Simulation summary

crystal & symmetry & system & method & remark & result \\
\hline
the gas-phase ion-pair formation e⁻ + SiCl4(PMe3) → SiCl4⁻ + PMe3⁺ + e⁻ & - & - & ωB97M-V//ωB97X-D3(BJ) & not checked against measurements & reaction threshold energy from thermochemistry at 0 K 7.27 eV \\
bare tungsten(110) & - & isopropoxodimethylaluminium adsorbed on a full inhibitor layer of (dimethylamino)trimethylsilane (bound by SiMe3(NMe2) → SiC5H14N* + ½ H2; 2.0 per nm²), less one molecule per cell,, 1.48 nm² cell & rev-vdW-DF2//r2SCAN+rVV10 & not checked against measurements & energy of molecular adsorption, with negative values meaning bound -2.54 eV \\
bare NiAl(110) surface & - & O atom (bonded to 2 Al and Ni of the surface) of adsorbed atomic O, coverage 1.08 per nm² & RPBE ΔSCF on r2SCAN+rVV10 geometries & its lab check passed, but had no case like this & O 1s binding energy (referenced to the Fermi level, calibrated to one measured line) 529.74 eV \\
one Ne atom on free-standing graphene with a ten-atom hole (two fused rings) whose 8 rim atoms each carry one H & - & - & transition-state theory on RPBE-D3(0) on r2SCAN+rVV10 geometries & not checked against measurements; rough, by a factor of ten or more; no tunnelling & log10 of the permeation rate per pore in s⁻¹ from the gas at 1 bar and 25 °C 7.9; log10 of the permeation rate per pore in s⁻¹ from the gas at 1 bar and 400 °C 7.6 \\
wurtzite-structure AlN containing 16.7 at.% zinc and 16.7 at.% titanium relative to total cations & - & (0001) film at +2% biaxial strain, one quasi-random Al32Zn8Ti8N48 cell & r2SCAN+rVV10 & - & mean basal-plane Born effective charge of N (⊥ c) -2.68 e; mean Z*zz of N (z ∥ c) -2.89 e \\
YAg & Pm-3m & r2SCAN structure & HSE06 + Boltzmann transport with a constant mean free path & the same calculation in r2SCAN missed its lab check & normal Hall coefficient at 295 K (low field, negative for n-type conduction) 1.02 ×10⁻¹⁰ m³/C \\
(110) face of bare molybdenum & - & ordered monolayer of the phosphonic acid C11H23O3P (R-PO(OH)2 → RPO3H* + ½ H2, R = undec-10-enyl), 3.58 molecules per nm², 1 per cell & BEEF-vdW on rev-vdW-DF2 geometries & not checked against measurements & average reaction energy per adsorbate (uncoated surface and gas as reference, negative = favourable) -2.87 eV; work function of the unfunctionalized surface 4.79 eV \\
the gas-phase dissociative ionization e⁻ + c-C4H3F5 → C4H3F4 (SMILES F[C]1CC(F)C1(F)F) + F⁺ + 2 e⁻ & - & parent molecule: 1,1,2,2,3-pentafluorocyclobutane & B2GP-PLYP-D3(BJ)//ωB97X-D3(BJ) & this method's mean absolute error is over its lab check's limit & reaction threshold energy from thermochemistry at 0 K 22.35 eV \\
gas-phase ion-pair formation e⁻ + HNEt2 → NEt2⁺ (rearranged) + H⁻ + e⁻ & - & parent molecule: diethylamine & ωB97M-V//ωB97X-D3(BJ) & not checked against measurements & reaction threshold energy from thermochemistry at 0 K 8.26 eV \\
clean Si(001)-2x1, one subsurface As just under the site & - & reaction PH3(g) → PH2* + H* (dissociative adsorption) at the two atoms of one dimer (bare Si and bare Si), 2.36 nm² cell & transition-state theory on r2SCAN+rVV10 & this method missed its lab check on barriers & log10(rate/s⁻¹) per free site from the gas at 1 Torr, 600 °C 4.6; log10(rate/s⁻¹) per free site from the gas at 1 Torr, 800 °C 4.3; log10(rate/s⁻¹) per free site from the gas at 1 Torr, 1000 °C 4.0; common logarithm of the rate constant in s⁻¹ for the adsorbed reactant to cross the barrier at 400 °C 7.3; common logarithm of the rate constant in s⁻¹ for the adsorbed reactant to cross the barrier at 600 °C 8.5; common logarithm of the rate constant in s⁻¹ for the adsorbed reactant to cross the barrier at 800 °C 9.3 \\
one Pt atom filling a single Al vacancy 2.1 Å beneath the Al/Co-terminated (110) facet of CoAl & - & - & rev-vdW-DF2 & this method missed its lab check on pure metals; reference state: run without spin, though it may be magnetic & segregation energy E_seg with respect to the same type of site at a depth of 4.1 Å (negative if this site is favoured) -0.19 eV \\
Al2O3 on the In-terminated InAs(001) surface & - & In atom (bonded to 4 As at 2.63 to 2.64 Å; 6.7 Å into the InAs from the interface) in a stack & r2SCAN ΔSCF on HSE06 geometries & atoms' shifts narrowly missed their lab check; one small model of the interface & In 3d core-level shift with respect to the mean binding energy in the InAs interior 0.00 eV \\
amorphous Ta2O5 film surface with an areal OH density of 4.7/nm² & - & reaction O-H* + HfCl4 → O-HfCl3* + HCl at a full inhibitor layer of butanethiol (bound by BuSH + OH* → C4H9S* + H2O; 3.1 per nm²), less one molecule per cell,, 1.27 nm² cell & optB88-vdW//r2SCAN+rVV10 & not checked against measurements; one patch of a glass that a learned potential made; the separated products may be too high; the slab has a lower form & ΔEr for non-interacting reactants going to non-interacting products -0.79 eV \\
gaseous RuH & - & name: ruthenium monohydride & ωB97M-V//ωB97X-D3(BJ) & spin-contaminated & Ru 5s weight in the excess-electron MO of the relaxed anion 76 %; Ru 4d weight in the excess-electron MO of the relaxed anion 14 %; proportion of the additional electron's orbital in the relaxed negative ion not described by the free atoms' occupied shells 8 %; excess-electron orbital RMS radius (optimised anion) 2.6 Å \\
Σ25 (710)[001] symmetric tilt grain boundary in rock-salt TiN & - & - & r2SCAN meta-GGA & not checked against measurements & work of separation (W_sep) 1.42 J/m2 \\
B at the (221)[1-10] Σ9 STGB of fcc Cu & - & interstitial, 5.21 solute atoms per nm² & PBEsol + Landauer transport & the same calculation in r2SCAN missed its lab check on pure metals' clean boundaries; may not be converged & ΔRA relative to the clean boundary 0.061 fΩ m²; resistance–area product (RA) 0.308 fΩ m²; mean electron reflection probability 26.0 %; Landauer conductance per unit area 0.8441 ×10¹⁵ S/m² \\
the reaction SiI3CH2CHCH2* → SiI2CH2CHCH2* + I* on Si-terminated CoSi2(111) & - & - & r2SCAN+rVV10//rev-vdW-DF2 & the same calculation in rev-vdW-DF2 missed its lab check & activation energy from the adsorbed reactant 0.52 eV; apparent activation energy relative to the gas-phase reactant -0.72 eV \\
amorphous Ga2O3 (a-Ga2O3) & - & O atom (bonded to 3 Ga; 3.06 Å from the defect) at interstitial H (charge -1; as H on metal; nearest metals Ga at 1.5 Å, Ga at 1.9 Å, Ga at 2.9 Å, Ga at 3.2 Å and Ga at 3.3 Å) & HSE06 on r2SCAN geometries & such values missed their lab check; a learned potential made the glass; usually not the lowest form at this charge & ¹⁷O quadrupolar coupling constant C_Q 5.80 MHz \\
formation of SiCl2FSiF3 from SiF4 and SiCl2 via gas-phase insertion & - & - & r2SCAN-D4//ωB97X-D3(BJ) & the same calculation in ωB97M-V missed its lab check on activation energies & ΔH‡(298 K) relative to separated reactants on the singlet surface 53.8 kJ mol⁻¹ \\
single gas-phase pair of neutral Rb and Zr atoms & - & lowest electronic state found, relative to the separate atoms & scalar-relativistic ωB97M-V & not checked against measurements & E_int at R = 0.3 Å 9299.6 eV; E_int at R = 0.35 Å 6200.8 eV; E_int at R = 0.4 Å 4337.7 eV; E_int at R = 0.45 Å 3172.7 eV; E_int at R = 0.5 Å 2285.9 eV; E_int at R = 0.6 Å 1236.5 eV \\
amorphous In-Ga-Zn-O (In:Ga:Zn = 10:1:1) & - & In atom (bonded to 5 O at 2.04 to 2.30 Å), defect-free, quenched sample 4 & r2SCAN meta-GGA & such values missed their lab check, which had only other elements; a learned potential made the glass & nuclear quadrupole interaction constant C_Q(¹¹⁵In) -340 MHz; asymmetry parameter of the nuclear quadrupole interaction 0.50 \\
N-doped 3C-SiC (F-43m, 4.5×10²⁰ cm⁻³, 0.926% of C sites substituted) & - & periodic array of neutral dopants, at the undoped r2SCAN lattice, no spin-orbit coupling & LAK on r2SCAN geometries & the same calculation in HSE06 missed its lab check & rigid-band conductivity effective mass of the pure host at the same free-electron density 0.337 m0; unscreened intraband plasma energy ħω_p of the dopant-free host with the Fermi level rigidly shifted to the same electron density 1.35 eV \\
H-terminated Si(001)-(2×1) except at the reaction site & - & reaction Si3H8(g) → SiH(SiH3)2* + H* (dissociative adsorption) at the two atoms of one dimer (bare Ge and bare Ge), 2.36 nm² cell & transition-state theory on rev-vdW-DF2//r2SCAN+rVV10 & r2SCAN+rVV10 missed its lab check on barriers & common logarithm of the rate constant in s⁻¹ for the adsorbed reactant to cross the barrier at 800 °C 9.8; common logarithm of the rate constant in s⁻¹ for the adsorbed reactant to cross the barrier at 1000 °C 10.2 \\
lone Ru adatom on a suspended 1H-MoS2 sheet, one layer thick, strained 6% in biaxial tension, with two nearest S vacancies on opposite surfaces & - & - & r2SCAN+rVV10 & this method missed its lab check & E_bind at the most favourable binding site, free-atom reference, positive when bound 6.77 eV; ETS − E_free atom for penetration through the sheet -6.20 eV; energy at the most stable site relative to bulk Ru -0.09 eV; formation energy of the pass-through transition state, referenced to bulk Ru 0.48 eV; ΔE at the most stable site, relative to an adatom on the defect-free sheet -3.51 eV; relative energy of the pass-through transition state (zero: adatom on pristine sheet) -2.94 eV \\
elementary step *IrF2 + *H → *IrF + *HF on the Si-terminated (011) surface of IrSi (b < a < c setting) & - & - & r2SCAN+rVV10//rev-vdW-DF2 & the same calculation in rev-vdW-DF2 missed its lab check; an earlier saddle may be higher & E_act vs. separately adsorbed reactants 0.32 eV \\
B32 GaLi & - & r2SCAN structure & r2SCAN + Boltzmann transport with a constant mean free path & this method missed its lab check; may not be converged; the bands' parts of the mean Hall coefficient nearly cancel, so unequal scattering could change even its sign & normal Hall coefficient at 295 K (low field, negative for n-type conduction) 8.66 ×10⁻¹⁰ m³/C \\
In-Ga-O in the amorphous phase (In:Ga at. ratio 1:5) & - & Ga atom (neighbours O at 1.93, 1.97, 1.98 and 2.00 Å; H at 1.62 Å; nearest metal Ga at 2.99 Å; 1.62 Å from the defect) at an O vacancy holding one H (charge -1; as H on metal; the missing O was bonded to 3 Ga; nearest metals Ga at 1.6 Å, In at 1.8 Å, Ga at 2.1 Å, Ga at 3.1 Å and Ga at 3.4 Å) & HSE06 on r2SCAN geometries & such values missed their lab check; a learned potential made the glass; metals trap two of the electrons, and in HSE06 such forms are almost never as stable as charge +1 & C_Q(⁷¹Ga) -9.0 MHz; asymmetry parameter of the nuclear quadrupole interaction 0.42 \\
CBrI⁺ formation from gas-phase CClBrI (e⁻ + CClBrI → CBrI⁺ + Cl + 2e⁻) & - & - & ωB97M-V//ωB97X-D3(BJ) & not checked against measurements & reaction threshold energy from thermochemistry at 0 K 11.55 eV \\
amorphous In-Ga-Zn-O (In:Ga:Zn = 4:2:3) & - & O atom (bonded to 1 Ga and 2 Zn; 3.77 Å from the defect) at interstitial H (charge +1; as a hydroxyl; nearest metals Zn at 2.2 Å, Zn at 2.6 Å, In at 2.6 Å, In at 2.7 Å and In at 2.8 Å) & HSE06 on r2SCAN geometries & such values missed their lab check; a learned potential made the glass & ¹⁷O quadrupolar coupling constant C_Q 3.64 MHz \\
wurtzite GaN & - & cobalt on the gallium site (Co_Ga), in its lowest form at each charge & DD-r2SCAN & not checked against measurements & lowest eigenvalue of the elastic dipole tensor in charge state 0 (positive for lattice expansion) -0.5 eV; middle principal value of the elastic dipole tensor Pij at q = 0 (positive = expands the crystal) -0.3 eV; maximum eigenvalue of the elastic dipole tensor Pij for q = 0 (positive = expansive) 1.1 eV \\
the reaction Ru(CH3C(O)CHC(CH2)O)(acac)2* → Ru(acac)2* + CH3C(O)CHC(CH2)O* on Ru(0001) & - & acac: acetylacetonate & RPBE//rev-vdW-DF2 & close to its periodic image, so may depend on the cell's size; the barrier may be too low, as DFT didn't follow the whole path & activation energy from the adsorbed reactant 0.37 eV \\
amorphous In-Ga-Zn-O (In:Ga:Zn = 2:1:2) & - & O atom (neighbours Ga at 1.86 Å (which has 4 O), Zn at 2.04 Å (4 O), In at 2.21 Å (5 O), In at 2.61 Å (4 O); 4.44 Å from the defect) at an O vacancy holding one H (charge 0; as H on metal; the missing O was bonded to 1 In, 1 Ga and 1 Zn; nearest metals Ga at 1.8 Å, Zn at 1.9 Å, In at 2.7 Å, Zn at 3.0 Å and Zn at 3.3 Å) & LAK on r2SCAN geometries & a learned potential made the glass; it may ionize in a larger cell; this form is never the stable one in HSE06 & spin-up minus spin-down s-electron count in the atomic PAW sphere 0.012 electrons; p-orbital spin population in the atom's PAW sphere 0.041 electrons \\